Computed values

Compound	Space group	System	Functional	Result
In2CuNi2	-	(11-20) surface slab, film thickness ~8 Å, plane indexed on the ordered lattice, Al replacing the outermost In atoms	PBEsol	mean NN distance 2.429 Å; thickness excluding van der Waals radii 6.290 Å; distance from a substituted site to the nearest host atom in the film 2.283 Å
CuCaO2(0 0 1) surface	Cmcm, orthorhombic	t_film = 3.8 Å	r2SCAN	mean NN distance 1.941 Å; film thickness (nucleus to nucleus) 2.279 Å; smallest interatomic separation 1.817 Å
Ni3Si4(11-20) surface	R-3m, rhombohedral	t_film = 9.0 Å	r2SCAN	mean NN distance 2.245 Å; film thickness (nucleus to nucleus) 7.293 Å; smallest interatomic separation 2.191 Å
Ga10NiLa2(1 0 1) surface	I4/mmm, tetragonal	t_film = 8.5 Å	r2SCAN	mean NN distance 2.611 Å; film thickness (nucleus to nucleus) 8.008 Å; smallest interatomic separation 2.363 Å
PdHfSi(10-10) surface	P-62m, hexagonal	t_film = 13.2 Å	r2SCAN	mean NN distance 2.564 Å; film thickness (nucleus to nucleus) 11.60 Å; smallest interatomic separation 2.453 Å
SnCa2Ba(0 0 1) surface	Cmcm, orthorhombic	t_film = 9.0 Å	r2SCAN	mean NN distance 3.370 Å; film thickness (nucleus to nucleus) 7.950 Å; smallest interatomic separation 3.191 Å
Ir3B2	Fdd2	(010) surface, 12.0 Å film	r2SCAN	mean NN distance 2.095 Å; film thickness (nucleus to nucleus) 10.90 Å; smallest interatomic separation 2.035 Å
WLiRbO4(1 0 0) surface	I-4, tetragonal	t_film = 14.4 Å	HSE06	mean NN distance 1.943 Å; film thickness (nucleus to nucleus) 13.71 Å; smallest interatomic separation 1.747 Å
BaMg2Ag4Zn	R-3m	(11-20) surface, 9.2 Å film	r2SCAN	mean NN distance 2.791 Å; film thickness (nucleus to nucleus) 7.433 Å; smallest interatomic separation 2.565 Å
ζ-V4C3(11-20) surface	-	t_film = 5.8 Å	r2SCAN	mean NN distance 1.939 Å; film thickness (nucleus to nucleus) 4.506 Å; smallest interatomic separation 1.873 Å
ordered Cd0.5Hg0.5S(1 0 0) surface	Pna21, orthorhombic	t_film = 10.8 Å	HSE06	mean NN distance 2.483 Å; film thickness (nucleus to nucleus) 8.870 Å; smallest interatomic separation 2.411 Å
Sb4SeTe5	Imm2	(100) surface, 4.3 Å film	r2SCAN	mean NN distance 2.723 Å; film thickness (nucleus to nucleus) 3.791 Å; smallest interatomic separation 2.588 Å
ordered YOBr0.5I0.5	P4mm, tetragonal	freestanding sheet, 1-layer	HSE06+D3	mean NN distance 2.572 Å; thickness excluding van der Waals radii 5.793 Å; lattice constant a 3.862 Å
In5GaAs2Sb4	C2	(100) surface, 13.4 Å film	r2SCAN	mean NN distance 2.662 Å; film thickness (nucleus to nucleus) 11.86 Å; smallest interatomic separation 2.544 Å
CoNdSi3(1 0 0) surface	I4mm, tetragonal	t_film = 8.1 Å	PBEsol	mean NN distance 2.370 Å; film thickness (nucleus to nucleus) 6.190 Å; smallest interatomic separation 2.180 Å
AlTe	C2/m	sheet, 2 layers	r²SCAN+D3(BJ)	mean NN distance 2.603 Å; thickness excluding van der Waals radii 13.47 Å; mean interlayer distance 7.811 Å
SnBa3Cl2	-	(010) surface slab, film thickness ~10 Å, plane indexed on the ordered lattice, Ca replacing the outermost Ba atoms	PBEsol	mean NN distance 3.044 Å; thickness excluding van der Waals radii 6.737 Å; distance from a substituted site to the nearest host atom in the film 2.914 Å
PtCoSi2(0 0 1) surface	P21, monoclinic	t_film = 14.1 Å	r2SCAN	mean NN distance 2.337 Å; film thickness (nucleus to nucleus) 13.31 Å; smallest interatomic separation 2.241 Å
GaZn2AgO4(1 0 0) surface	I-42m, tetragonal	t_film = 4.8 Å	HSE06	mean NN distance 1.896 Å; film thickness (nucleus to nucleus) 4.207 Å; smallest interatomic separation 1.790 Å
Al2Ge2O7(0 1 0) surface	P21/c, monoclinic	t_film = 4.8 Å	r2SCAN	mean NN distance 1.774 Å; film thickness (nucleus to nucleus) 3.854 Å; smallest interatomic separation 1.745 Å
AlCoGe(1 0 0) surface	P4/nmm, tetragonal	t_film = 5.8 Å	r2SCAN	mean NN distance 2.379 Å; film thickness (nucleus to nucleus) 4.303 Å; smallest interatomic separation 2.327 Å
Li2RbF3(1 0 0) surface	I4/mmm, tetragonal	t_film = 3.9 Å	HSE06	mean NN distance 1.964 Å; film thickness (nucleus to nucleus) 2.172 Å; smallest interatomic separation 1.785 Å
InCo2Hf2	-	(100) surface slab, film thickness ~7 Å, plane indexed on the ordered lattice, Mn replacing the outermost Co atoms	PBEsol	mean NN distance 2.589 Å; thickness excluding van der Waals radii 5.914 Å; distance from a substituted site to the nearest host atom in the film 2.734 Å
Al3Pt2(11-20) surface	P-3m1, trigonal	t_film = 4.2 Å	r2SCAN	mean NN distance 2.515 Å; film thickness (nucleus to nucleus) 2.087 Å; smallest interatomic separation 2.509 Å
Bi2In3La(0 0 1) surface	C2/c, monoclinic	t_film = 18.4 Å	r2SCAN	mean NN distance 3.117 Å; film thickness (nucleus to nucleus) 16.62 Å; smallest interatomic separation 2.983 Å
Heusler InAu2Y(1 1 0) surface	-	t_film = 4.9 Å	r2SCAN	mean NN distance 2.908 Å; film thickness (nucleus to nucleus) 2.836 Å; smallest interatomic separation 2.868 Å
Sn3Ir2(1 0 0) surface	C2/c, monoclinic	t_film = 9.9 Å	r2SCAN	mean NN distance 2.590 Å; film thickness (nucleus to nucleus) 8.410 Å; smallest interatomic separation 2.580 Å
Ir3Ti4	-	(10-10) surface slab, ≈13 Å thick, Ti → Zr substitution at the outermost Ti sites	PBEsol	mean NN distance 2.538 Å; thickness excluding van der Waals radii 12.78 Å; distance from a substituted site to the nearest host atom in the film 2.619 Å
Zn2AgBa(11-20) surface	R3m, rhombohedral	t_film = 6.7 Å	r2SCAN	mean NN distance 2.740 Å; film thickness (nucleus to nucleus) 5.555 Å; smallest interatomic separation 2.511 Å
Al3Cu4W(1 1 0) surface	P4/mmm, tetragonal	t_film = 9.7 Å	r2SCAN	mean NN distance 2.496 Å; film thickness (nucleus to nucleus) 8.467 Å; smallest interatomic separation 2.418 Å
Sr2Pt3Zn6	P-62m	(10-10) surface, 13.3 Å film	r2SCAN	mean NN distance 2.634 Å; film thickness (nucleus to nucleus) 11.40 Å; smallest interatomic separation 2.455 Å
CeYbSe3(1 0 0) surface	Cmcm, orthorhombic	t_film = 8.0 Å	PBEsol	mean NN distance 2.766 Å; film thickness (nucleus to nucleus) 6.615 Å; smallest interatomic separation 2.712 Å